DFT results

β-Ga2O3 (C2/m), Re on Ga's site, on the 4i site with 6 O neighbours at a mean 2.00 Å, in the growth that favours it most, with chemical potentials relative to the elements of 0 eV for Re and -1.52 eV for Ga by r²SCAN with HSE06 band edges (remark: not checked against measurements) -> formation energy with Fermi level at valence band top (charge +2) -3.84 eV, formation energy with Fermi level at valence band top (charge +1) -2.03 eV, formation energy with Fermi level in mid gap 0.07 eV
dissociation of adsorbed CH3N into adsorbed CH2N and H on the N/Ti-terminated TiN(100) surface by rev-vdW-DF2 (remark: this method missed its lab check) -> activation barrier from the adsorbed reactant 1.01 eV
benzaldehyde adsorbed on Si(100)-(2×1), with one Cl on each dimer atom, intact molecule, surface coverage 0.85 nm^-2 by r²SCAN+rVV10 (remark: at best metastable, as a reacted form is lower in r2SCAN+rVV10) -> shortest nonbonded distance from adsorbate O to surface Cl 3.21 Å
o-hafnium oxide (Pca21), nitrogen–hydrogen complex (N_O–H_i), lowest-energy configuration for each charge state by DFT-HSE06 (remark: not checked against measurements) -> relaxation volume (charge 0) 2.5 Å³, slope of the formation energy with tensile biaxial strain in the (001) plane (charge 0) -50 meV/%, slope of the formation energy with tensile strain under uniaxial stress along [100] (charge 0) -16 meV/%